Simulation summary

Calculations on an H that isn't a hydroxyl's at an O vacancy holding one H (charge 0; with one electron trapped on metals) in a-Ga-Zn-O (cation ratio Ga:Zn = 1:1) with LAK on r²SCAN geometries (remark: not checked against measurements; a learned potential made the glass; such forms are almost never the stable ones; some sites may ionize in a larger cell) yield a mean ¹H Fermi contact hyperfine coupling across 19 sites of 56 MHz, a lowest of 19 site values of the isotropic ¹H hyperfine parameter of 3 MHz, a highest isotropic hyperfine constant a_iso of ¹H across 19 sites of 250 MHz, a standard deviation (1σ) of the ¹H isotropic hyperfine coupling constant over 19 sites of 64 MHz, an isotropic ¹H hyperfine coupling (mean over the 4 sites where it's bonded to 2 Ga) of 82 MHz and an isotropic ¹H hyperfine coupling (mean over the 9 sites where it's bonded to 1 Ga and 1 Zn) of 66 MHz.

Calculations on an H atom (neighbours Ga at 1.66 Å (which has 3 O), Zn at 1.80 Å (3 O); nearest O at 2.51 and 2.71 Å) at an O vacancy holding one H (charge 0; as H on metal; the missing O was bonded to 2 Ga and 1 Zn; nearest metals Ga at 1.7 Å, Ga at 2.1 Å, Zn at 2.2 Å, Ga at 3.1 Å and Ga at 3.3 Å) in a-Ga-Zn-O (cation ratio Ga:Zn = 2:1) with LAK on r²SCAN geometries (remark: not checked against measurements; a learned potential made the glass; it may ionize in a larger cell; this form is never the stable one in HSE06) yield a one-third of the trace of the ¹H hyperfine tensor of 52 MHz, a ¹H HFCC (smallest-magnitude principal component) of 46.2 MHz, a principal value of A(¹H) with the second-largest magnitude of 46.6 MHz and a ¹H hyperfine coupling tensor principal component (largest in magnitude) of 63.3 MHz.

Calculations on an H that isn't a hydroxyl's at an O vacancy holding one H (charge 0; with one electron trapped on metals) in Ga₂O₃ with an amorphous structure with LAK on r²SCAN geometries (remark: not checked against measurements; a learned potential made the glass; such forms are almost never the stable ones; some sites may ionize in a larger cell) yield an isotropic ¹H hyperfine coupling (mean over the 3 sites where it's bonded to 3 Ga) of 82 MHz.

Calculations on an H atom (neighbours Zn at 1.78 Å (which has 4 O), In at 2.18 Å (4 O); nearest O at 2.37 and 2.42 Å) with the most spin in its sphere at an O vacancy holding two H (charge +1; as two H on metals; the missing O was bonded to 3 In and 1 Zn; nearest metals In at 2.0 Å, Zn at 2.1 Å, In at 2.3 Å, In at 2.5 Å and Zn at 3.6 Å) in amorphous In-Ga-Zn oxide (In:Ga:Zn = 2:1:2) with r²SCAN (remark: a learned potential made the glass; the structure isn't a minimum in HSE06; this form is never the stable one in HSE06) yield a one-third of the trace of the ¹H hyperfine tensor of 761 MHz, a ¹H HFCC (smallest-magnitude principal component) of 758 MHz, a principal value of A(¹H) with the second-largest magnitude of 762 MHz and a ¹H hyperfine coupling tensor principal component (largest in magnitude) of 763 MHz.